[r²SCAN] trigonal TlCu14In7Ga6O28 (11-20) (P-3): surface energy γ = 0.75 J m⁻²
[r²SCAN] cubic dysprosium orthogallate (Ia-3): volume = 12.2 Å³ per atom
[r²SCAN] CaHf6C5Bi2 (R-3m): D_calc = 11.50 g/cm3, decomposition energy ΔEd (compound minus competing phases) = 133 meV atom⁻¹, cohesive energy = 6.79 eV/atom, electronic density of states at the Fermi level N(EF) = 0.34 per eV per atom
[GGA-PBEsol] CsRb3InHf2ZrSbO12 (P1): bulk elastic modulus = 66 GPa
[r2SCAN+U] monoclinic PbCo7F16 (C2) (remark: the magnetic order is undecided): site magnetic moment (max.) = 2.69 Bohr magnetons, saturation magnetization = 0.13 T, ferromagnetic stabilization energy relative to the lowest competing magnetic order = -13 meV per magnetic atom
[r2SCAN+rVV10] Cs2Sr2HfTi2O8F2 (Fmm2): formation enthalpy = -3.39 eV/atom
[r2SCAN+rVV10] orthorhombic RbAlSi (Pnma), non-spin-polarized: volume = 31.0 Å³ per atom
[r2SCAN+rVV10] monoclinic La9C56 (C2/m): net magnetization = 0.00 μB/atom